| Compound | Case | Method | Remark | Result |
|---|---|---|---|---|
| clean Ru(0001) | bis(cyclopentadienyl)dimethylhafnium adsorbed on a full inhibitor layer of (dimethylamino)trimethylsilane (bound by SiMe3(NMe2) → SiC5H14N* + ½ H2; 1.9 per nm²), in-plane cell area 1.57 nm² | transition-state theory on optB88-vdW//r²SCAN+rVV10 | not checked against measurements; with estimated vibrations | Arrhenius activation energy of molecular desorption (250 °C) 0.65 eV; log10 of the rate constant of molecular desorption in s⁻¹ (150 °C) 10.1; log10 of the rate constant of molecular desorption in s⁻¹ (250 °C) 11.6; log10 of the rate constant of molecular desorption in s⁻¹ (350 °C) 12.5 |
| a-HfO$_{2}$ slab with 6.7 surface OH per nm² | HfCl4 adsorbed on a full inhibitor layer of dichlorodimethylsilane (bound by SiMe2Cl2 + H* → SiC2H6Cl* + HCl; 3.3 per nm²), in-plane cell area 1.19 nm² | transition-state theory on r²SCAN+rVV10 | not checked against measurements; one patch of a glass that a learned potential made; with estimated vibrations | Arrhenius activation energy of molecular desorption (250 °C) 0.67 eV; log10 of the prefactor of molecular desorption in s⁻¹ (250 °C) 18.2; log10 of the rate constant of molecular desorption in s⁻¹ (150 °C) 10.2; log10 of the rate constant of molecular desorption in s⁻¹ (250 °C) 11.8; log10 of the rate constant of molecular desorption in s⁻¹ (350 °C) 12.8 |
| m-ZrO$_{2}$(-111) hydroxylated with 4.5 bridging OH nm⁻² | bis(acetylacetonato)dicarbonylruthenium adsorbed, in-plane cell area 1.33 nm² | transition-state theory on HSE06-D3(BJ)//r²SCAN+rVV10 | not checked against measurements; crowded by its periodic images; includes a rearrangement of the surface; the adsorbed molecule has a nearly broken bond | Arrhenius activation energy of molecular desorption (250 °C) 2.23 eV; log10 of the rate constant of molecular desorption in s⁻¹ (150 °C) -5.2; log10 of the rate constant of molecular desorption in s⁻¹ (250 °C) -0.1; log10 of the rate constant of molecular desorption in s⁻¹ (350 °C) 3.4; log10 of the rate constant of molecular desorption in s⁻¹ (450 °C) 5.8 |
| clean Ir(111) | MoCl5 adsorbed on a full inhibitor layer of (dimethylamino)trimethylsilane (bound by SiMe3(NMe2) → SiC5H14N* + ½ H2; 1.9 per nm²), in-plane cell area 1.59 nm² | transition-state theory on r²SCAN+rVV10 | not checked against measurements; it binds more strongly between the inhibitors; the adsorbed precursor is ionized, so this holds only at about one per cell; with estimated vibrations | Arrhenius activation energy of molecular desorption (400 °C) 1.69 eV; log10 of the prefactor of molecular desorption in s⁻¹ (400 °C) 16.8; log10 of the rate constant of molecular desorption in s⁻¹ (250 °C) 0.5; log10 of the rate constant of molecular desorption in s⁻¹ (400 °C) 4.2; log10 of the rate constant of molecular desorption in s⁻¹ (550 °C) 6.5 |
| amorphous WO3 with 4.1 OH per nm² (a model of tungsten's native oxide) | HfCl4 adsorbed on a full inhibitor layer of 3-hexyne (bound by hexyne + H* → C6H11*; 2.7 per nm²), 1.46 nm² cell | transition-state theory on HSE06-D3(BJ)//r²SCAN+rVV10 | not checked against measurements; one patch of a glass that a learned potential made; with estimated vibrations | Arrhenius activation energy of molecular desorption (250 °C) 0.58 eV; log10 of the rate constant of molecular desorption in s⁻¹ (150 °C) 10.9; log10 of the rate constant of molecular desorption in s⁻¹ (250 °C) 12.3 |
| native oxide of molybdenum, modeled as amorphous MoO$_{3}$ with 4.1 OH per nm² | bis(ethylcyclopentadienyl)ruthenium adsorbed on a full inhibitor layer of 3-hexyne (bound by hexyne + H* → C6H11*; 2.7 per nm²), in-plane cell area 1.46 nm² | transition-state theory on r²SCAN+rVV10 | not checked against measurements; one patch of a glass that a learned potential made; with estimated vibrations | Arrhenius activation energy of molecular desorption (250 °C) 0.57 eV; log10 of the prefactor of molecular desorption in s⁻¹ (250 °C) 18.2; log10 of the rate constant of molecular desorption in s⁻¹ (150 °C) 11.4; log10 of the rate constant of molecular desorption in s⁻¹ (250 °C) 12.8 |
| non-crystalline RuO$_{2}$ skin on Ru(0001) carrying 3.8 OH groups per nm² (native oxide of ruthenium, modelled) | tetrakis(dimethylamido)hafnium adsorbed on a full inhibitor layer of pyridine (bound by pyridine → pyridine*; 1.9 per nm²), in-plane cell area 1.57 nm² | transition-state theory on optB88-vdW//r²SCAN+rVV10 | not checked against measurements; its electronic state is in doubt; one patch of a glass that a learned potential made; the reference layer relaxed to a lower form; with estimated vibrations | Arrhenius activation energy of molecular desorption (250 °C) 1.61 eV; log10 of the rate constant of molecular desorption in s⁻¹ (150 °C) 3.1; log10 of the rate constant of molecular desorption in s⁻¹ (250 °C) 6.7; log10 of the rate constant of molecular desorption in s⁻¹ (350 °C) 9.2 |
| a-SiO$_{2}$ slab with 4.1 surface OH per nm² | MoCl5 adsorbed on a full inhibitor layer of (dimethylamino)dimethyl(3,3,3-trifluoropropyl)silane (bound by SiMe2(C2H4CF3)(NMe2) + H* → SiC5H10F3* + C2H7N; 2.1 per nm²), in-plane cell area 1.45 nm² | transition-state theory on optB88-vdW//r²SCAN+rVV10 | not checked against measurements; one patch of a glass that a learned potential made; the slab has a lower form; with estimated vibrations | Arrhenius activation energy of molecular desorption (400 °C) 0.66 eV; log10 of the rate constant of molecular desorption in s⁻¹ (250 °C) 10.1; log10 of the rate constant of molecular desorption in s⁻¹ (400 °C) 11.6; log10 of the rate constant of molecular desorption in s⁻¹ (550 °C) 12.5 |
| NH$_{2}$/NH-terminated amorphous Si$_{3}$N$_{4}$ (4.3 NH$_{2}$/nm², 4.3 NH/nm²) | HfCl4 adsorbed on a full inhibitor layer of (3-aminopropyl)triethoxysilane (bound by APTES → SiC9H22NO3* + H*; 1.7 per nm²), in-plane cell area 1.16 nm² | transition-state theory on r²SCAN+rVV10 | not checked against measurements; one patch of a glass that a learned potential made; the reference layer relaxed to a lower form; the slab has a lower form; with estimated vibrations | Arrhenius activation energy of molecular desorption (250 °C) 1.83 eV; log10 of the prefactor of molecular desorption in s⁻¹ (250 °C) 17.1; log10 of the rate constant of molecular desorption in s⁻¹ (150 °C) -4.7; log10 of the rate constant of molecular desorption in s⁻¹ (250 °C) -0.5; log10 of the rate constant of molecular desorption in s⁻¹ (350 °C) 2.3 |
| clean W(110) | MoF6 adsorbed on a full inhibitor layer of butylphosphonic acid (bound by BuPO3H2 → PC4H10O3* + ½ H2; 5.4 per nm²), less one molecule per cell,, in-plane cell area 1.48 nm² | transition-state theory on optB88-vdW//r²SCAN+rVV10 | not checked against measurements; the reference layer relaxed to a lower form; with estimated vibrations | Arrhenius activation energy of molecular desorption (400 °C) 3.12 eV; log10 of the rate constant of molecular desorption in s⁻¹ (250 °C) -13.5; log10 of the rate constant of molecular desorption in s⁻¹ (400 °C) -6.8; log10 of the rate constant of molecular desorption in s⁻¹ (550 °C) -2.6 |
| clean Rh(111) | tricarbonyl(trimethylenemethane)ruthenium adsorbed on a full inhibitor layer of aniline (bound by aniline → C6H6N* + ½ H2; 3.0 per nm²), less one molecule per cell,, in-plane cell area 0.99 nm² | transition-state theory on r²SCAN+rVV10 | not checked against measurements; r2SCAN+rVV10's magnetism here may be an artefact; with estimated vibrations | Arrhenius activation energy of molecular desorption (250 °C) 0.72 eV; log10 of the prefactor of molecular desorption in s⁻¹ (250 °C) 17.6; log10 of the rate constant of molecular desorption in s⁻¹ (150 °C) 8.9; log10 of the rate constant of molecular desorption in s⁻¹ (250 °C) 10.6; log10 of the rate constant of molecular desorption in s⁻¹ (350 °C) 11.7 |
| bare cubic TaN(100), distorted | pentakis(dimethylamido)tantalum adsorbed on a full inhibitor layer of bis(dimethylamino)dimethylsilane (bound by SiMe2(NMe2)2 → SiC4H12N* + C2H6N*; 1.3 per nm²), less one molecule per cell,, 1.54 nm² cell | transition-state theory on r²SCAN+rVV10 | not checked against measurements; its electronic state is in doubt; the ideal slab's distortion is peculiar to this cell; with estimated vibrations | Arrhenius activation energy of molecular desorption (250 °C) 2.16 eV; log10 of the prefactor of molecular desorption in s⁻¹ (250 °C) 22.5; log10 of the rate constant of molecular desorption in s⁻¹ (150 °C) -3.2; log10 of the rate constant of molecular desorption in s⁻¹ (250 °C) 1.7; log10 of the rate constant of molecular desorption in s⁻¹ (350 °C) 5.1 |
| NH$_{2}$/H-terminated Si(100)-(2×1) (one of each per dimer, all NH$_{2}$ on the same side of the dimer row) | MoCl5 adsorbed on a full inhibitor layer of butanethiol (bound by BuSH + NH2* → C4H9S* + NH3; 3.4 per nm²), less one molecule per cell,, in-plane cell area 1.18 nm² | transition-state theory on rev-vdW-DF2//r²SCAN+rVV10 | not checked against measurements; with estimated vibrations | Arrhenius activation energy of molecular desorption (400 °C) 1.00 eV; log10 of the rate constant of molecular desorption in s⁻¹ (250 °C) 8.0; log10 of the rate constant of molecular desorption in s⁻¹ (400 °C) 10.2; log10 of the rate constant of molecular desorption in s⁻¹ (550 °C) 11.5 |
| pristine TiN(100) | H2 adsorbed on a full inhibitor layer of pivalic acid (bound by tBuCOOH → C5H9O2* + ½ H2; 3.9 per nm²), in-plane cell area 1.78 nm² | transition-state theory on r²SCAN+rVV10 | this method missed its lab check on layers' densities and losses; the reference surface relaxed to a lower form | Arrhenius activation energy of molecular desorption (250 °C) 0.11 eV; log10 of the prefactor of molecular desorption in s⁻¹ (250 °C) 14.1; log10 of the rate constant of molecular desorption in s⁻¹ (150 °C) 12.8; log10 of the rate constant of molecular desorption in s⁻¹ (250 °C) 13.0 |
| amorphous Al2O3 with 7.2 F per nm² | tricarbonyl(trimethylenemethane)ruthenium adsorbed on a full inhibitor layer of (dimethylamino)trimethylsilane (bound by SiMe3(NMe2) → SiMe3(NMe2)*; 0.9 per nm²), 1.11 nm² cell | transition-state theory on rev-vdW-DF2//r²SCAN+rVV10 | not checked against measurements; one patch of a glass that a learned potential made; the slab has a lower form; with estimated vibrations | Arrhenius activation energy of molecular desorption (250 °C) 0.62 eV; log10 of the rate constant of molecular desorption in s⁻¹ (150 °C) 10.2; log10 of the rate constant of molecular desorption in s⁻¹ (250 °C) 11.6; log10 of the rate constant of molecular desorption in s⁻¹ (350 °C) 12.5 |
| pristine TiC(100) | RuO4 adsorbed, in-plane cell area 1.21 nm² | transition-state theory on r²SCAN+rVV10 | not checked against measurements; a structure isn't fully relaxed | Arrhenius activation energy of molecular desorption (250 °C) 4.32 eV; log10 of the prefactor of molecular desorption in s⁻¹ (250 °C) 18.5; log10 of the rate constant of molecular desorption in s⁻¹ (150 °C) -33.1; log10 of the rate constant of molecular desorption in s⁻¹ (250 °C) -23.2; log10 of the rate constant of molecular desorption in s⁻¹ (350 °C) -16.5; log10 of the rate constant of molecular desorption in s⁻¹ (450 °C) -11.7 |
| bare tetragonal W$_{2}$N(001) (β-Mo$_{2}$N structure type) | bis(ethylcyclopentadienyl)ruthenium adsorbed on a full inhibitor layer of (dimethylamino)trimethylsilane (bound by SiMe3(NMe2) → SiC5H14N* + ½ H2; 2.0 per nm²), in-plane cell area 1.46 nm² | transition-state theory on optB88-vdW//r²SCAN+rVV10 | not checked against measurements; its electronic state is in doubt; the slab has a lower form; with estimated vibrations | Arrhenius activation energy of molecular desorption (250 °C) 1.14 eV; log10 of the rate constant of molecular desorption in s⁻¹ (150 °C) 4.7; log10 of the rate constant of molecular desorption in s⁻¹ (250 °C) 7.3; log10 of the rate constant of molecular desorption in s⁻¹ (350 °C) 9.0 |
| clean Cu(111) | (1-ethyl-1,4-cyclohexadiene)(ethylbenzene)ruthenium adsorbed on a full inhibitor layer of acetylacetone (enol) (bound by Hacac → C5H7O2* + ½ H2; 2.7 per nm²), less one molecule per cell,, in-plane cell area 1.48 nm² | transition-state theory on rev-vdW-DF2//r²SCAN+rVV10 | not checked against measurements; the inhibitors move aside, over an unknown barrier; with estimated vibrations | Arrhenius activation energy of molecular desorption (250 °C) 0.86 eV; log10 of the rate constant of molecular desorption in s⁻¹ (150 °C) 8.8; log10 of the rate constant of molecular desorption in s⁻¹ (250 °C) 10.8; log10 of the rate constant of molecular desorption in s⁻¹ (350 °C) 12.1 |
| clean Co(0001) | MoCl5 adsorbed on a full inhibitor layer of butanethiol (bound by BuSH → C4H9S* + ½ H2; 6.1 per nm²), in-plane cell area 1.47 nm² | transition-state theory on optB88-vdW//r²SCAN+rVV10 | not checked against measurements; the adsorbed precursor is ionized, so this holds only at about one per cell; with estimated vibrations | Arrhenius activation energy of molecular desorption (400 °C) 1.05 eV; log10 of the rate constant of molecular desorption in s⁻¹ (250 °C) 6.7; log10 of the rate constant of molecular desorption in s⁻¹ (400 °C) 9.0; log10 of the rate constant of molecular desorption in s⁻¹ (550 °C) 10.4 |
| hydroxylated hexagonal La2O3(0001), with 10.0 OH per nm² | MoCl5 adsorbed on a full inhibitor layer of aniline (bound by aniline + OH* → C6H6N* + H2O; 3.3 per nm²), less one molecule per cell,, 1.20 nm² cell | transition-state theory on rev-vdW-DF2//r²SCAN+rVV10 | not checked against measurements; the adsorbed precursor is ionized, so this holds only at about one per cell; the slab has a lower form; the surface has many forms, and lower ones may exist; with estimated vibrations | Arrhenius activation energy of molecular desorption (400 °C) 0.91 eV; log10 of the rate constant of molecular desorption in s⁻¹ (250 °C) 7.7; log10 of the rate constant of molecular desorption in s⁻¹ (400 °C) 9.7; log10 of the rate constant of molecular desorption in s⁻¹ (550 °C) 10.9 |
| bare C54-TiSi2(001) | MoCl5 adsorbed on a full inhibitor layer of bis(dimethylamino)dimethylsilane (bound by SiMe2(NMe2)2 → SiC4H12N* + C2H6N*; 1.3 per nm²), less one molecule per cell,, 1.57 nm² cell | transition-state theory on rev-vdW-DF2//r²SCAN+rVV10 | not checked against measurements; its electronic state is in doubt; the slab has a lower form; with estimated vibrations | Arrhenius activation energy of molecular desorption (400 °C) 7.22 eV; log10 of the rate constant of molecular desorption in s⁻¹ (250 °C) -50.2; log10 of the rate constant of molecular desorption in s⁻¹ (400 °C) -34.7; log10 of the rate constant of molecular desorption in s⁻¹ (550 °C) -24.9 |
| a-TiO$_{2}$ slab with 4.1 surface OH per nm² | Mo(C6H6)2 adsorbed, in-plane cell area 1.46 nm² | transition-state theory on r²SCAN+rVV10 | not checked against measurements; a structure isn't fully relaxed; an electron probably moves on adsorption; one patch of a glass that a learned potential made; the adsorbed molecule is an ion | Arrhenius activation energy of molecular desorption (250 °C) 1.17 eV; log10 of the prefactor of molecular desorption in s⁻¹ (250 °C) 16.5; log10 of the rate constant of molecular desorption in s⁻¹ (150 °C) 2.6; log10 of the rate constant of molecular desorption in s⁻¹ (250 °C) 5.3; log10 of the rate constant of molecular desorption in s⁻¹ (350 °C) 7.1; log10 of the rate constant of molecular desorption in s⁻¹ (450 °C) 8.3 |
| Si$_{0.5}$Ge$_{0.5}$(100):OH,H with OH on Si and H on Ge in each dimer, alternating sides along the row | tetrakis(dimethylamido)hafnium adsorbed on a full inhibitor layer of (dimethylamino)trimethylsilane (bound by SiMe3(NMe2) + H* → SiC3H9* + C2H7N; 3.3 per nm²), less one molecule per cell,, in-plane cell area 1.22 nm² | transition-state theory on HSE06-D3(BJ)//r²SCAN+rVV10 | not checked against measurements; one random arrangement of the alloy; with estimated vibrations | Arrhenius activation energy of molecular desorption (250 °C) 0.74 eV; log10 of the rate constant of molecular desorption in s⁻¹ (150 °C) 10.3; log10 of the rate constant of molecular desorption in s⁻¹ (250 °C) 12.0; log10 of the rate constant of molecular desorption in s⁻¹ (350 °C) 13.1 |
| clean Mo(110) | MoCl5 adsorbed on a full inhibitor layer of (dimethylamino)dimethyl(octyl)silane (bound by SiMe2(nOct)(NMe2) → SiC12H28N* + ½ H2; 2.6 per nm²), in-plane cell area 1.54 nm² | transition-state theory on rev-vdW-DF2//r²SCAN+rVV10 | not checked against measurements; each molecule is taken to wait as the bound ion; the adsorbed precursor is ionized, so this holds only at about one per cell; with estimated vibrations | Arrhenius activation energy of molecular desorption (400 °C) 1.85 eV; log10 of the rate constant of molecular desorption in s⁻¹ (250 °C) -1.0; log10 of the rate constant of molecular desorption in s⁻¹ (400 °C) 3.0; log10 of the rate constant of molecular desorption in s⁻¹ (550 °C) 5.5 |